Calculated properties

With PET-OMAD-S (machine-learned potential), we obtain for a (10-10) slab of hexagonal Ga3 Ge2 Ru1 Y3 (space group P-62m) (6.0 Å film) a γ_surf of 1.2 J/m^2.
Calculations on triclinic Mg1 Se2 Te6 Zn7 (space group P1) with GW (G₀W₀@r2SCAN) yield a calculated max. energy gap near E_F of 2.329 eV and a calculated energy gap between occupied and unoccupied states of 2.329 eV.
Calculations on tetragonal Ga2 Ti2 W1 (space group P4/mbm) with MACE-MPA-0 (machine-learned potential) yield a volume per atom of 16 Å3/atom.
Calculations on a (100) slab of monoclinic Al1 Cs1 Te2 (space group C2/c) (11.1 Å film) with r²SCAN yield an ionisation energy of 4.7 eV.
With MACE-MPA-0 (machine-learned potential), we obtain for a (001) slab of tetragonal F1 O1 V1 (space group P4₁2₁2) (9.1 Å film) a γ_surf of 1.4 J/m^2.
With PET-OMat-S (machine-learned potential), we obtain for orthorhombic Al4 Co1 Ru5 Ti1 W1 (space group Pmm2) a ΔE_f of -0.6 eV atom⁻¹.
With GGA-PBEsol, we obtain for a (100) slab of orthorhombic Hg1 S1 Te4 Zn4 (space group Imm2) (8.5 Å film) a calculated electronic band gap of 1.6 eV.
Calculations on the neutral In self-interstitial (Inᵢ) in cubic Cr4 In1 Ni1 Se8 (space group F-43m) (28-atom cell) with GGA-PBEsol (remark: doubtful) yield a density of states within about 0.4 eV of the Fermi energy of 0.388 states/eV per atom, a spin polarization around the Fermi energy of 39.33 %, a net spin magnetic moment per cell of 23.58 μ_B and a largest on-site spin moment of 2.901 μ_B.
With rMS-RPBEl, we obtain for neutral Y on the Al site (Y_Al) in hexagonal Al1 Pd2 Y1 (space group P6₃/mmc) (32-atom cell) a density of states within about 0.4 eV of the Fermi energy of 0.534 states/eV per atom.
Calculations on monoclinic Ag1 Bi1 Cu1 K4 Sb1 (space group Cm) with GGA-PBEsol yield a volume per atom of 33 Å3/atom.
Calculations on a (10-10) slab of hexagonal In1 Mg1 Ni2 (space group P6₃/mmc) (3.7 Å film) with PET-OMat-S (machine-learned potential) yield a γ_surf of 1.5 J/m^2.
With r²SCAN, we obtain for TiTa2Sb (space group P42/mmc) a density of states within about 0.4 eV of the Fermi energy of 0.954 states/eV per atom.
With GGA-PBEsol, we obtain for a (001) slab of orthorhombic Ga1 Te1 Y2 (space group Cmcm) (8.2 Å film) a density of states within about 0.2 eV of the Fermi energy of 0.847 states/eV per atom.
With PET-OMat-S+D3(BJ) (machine-learned potential), we obtain for a neutral Te vacancy in a sheet of InGaSTe (36-atom cell, from the pure elements) a formation energy E_f of 2.0 eV.
Calculations on Ga incorporated on the Mo sublattice (Ga_Mo) (next to 3 Se and 3 Te) in a sheet of Mo1 Se3 Ta1 Te1 (1 in 6) with r2SCAN+rVV10 (remark: doubtful) yield a workfunction of 5.2 eV.
Calculations on monoclinic Al1 C3 Mo1 Nb2 (space group Cm) with BEEF-vdW yield a calculated electronic band gap of 0.0 eV.
Calculations on a (010) slab of orthorhombic Ge2 La3 Ni2 (space group Immm) (8.6 Å film) with HSE yield a calculated electronic band gap of 0.0 eV.
Calculations on monoclinic S2 Sn1 Te2 W1 (space group Cm) with HSE yield a calculated electronic band gap of 0.0 eV.
With HSE, we obtain for Sn substituting for Pb (next to 5 S and 1 Se) in Pb4S3Se (space group Cmmm) (1 in 16) a calculated max. energy gap near E_F of 0.685 eV and a calculated energy gap between occupied and unoccupied states of 0.685 eV.
Calculations on Cd incorporated on the Mg sublattice (Cd_Mg) in cubic Ca1 In1 Mg1 Sc1 (space group F-43m) (1 in 8) with rev-vdW-DF2 (remark: doubtful: it includes the strain energy of another functional's geometry) yield an energy of substitution of -0.5 eV.
With r²SCAN, we obtain for tetragonal Cu1 Ir2 Ti1 (space group P4/mmm) a length of lattice vector a of 3.915 Å and a c-axis lattice parameter of 3.573 Å.
Calculations on tetragonal In6 La1 Rh4 (space group I-42m) with PET-MAD-S 1.6 (machine-learned potential) yield a volume per atom of 22 Å3/atom.
Calculations on Si incorporated on the P sublattice (Si_P) (site 5 of 5) in triclinic Al2 In4 P5 Sb1 (space group P1) (1 in 10) with r²SCAN yield a length of lattice vector a of 4.162 Å, a b of 7.136 Å, a c-axis lattice parameter of 11.07 Å, a ⟨d_NN⟩ (dopant site, 4-fold coordination) of 2.548 Å and a volumetric strain based on volume per atom of 0.559 %.
Calculations on a neutral Ag vacancy in CaAgZnSi2 (space group I-4m2) (25-atom cell, from the pure elements) with GGA-PBEsol yield a formation energy E_f of 1.0 eV.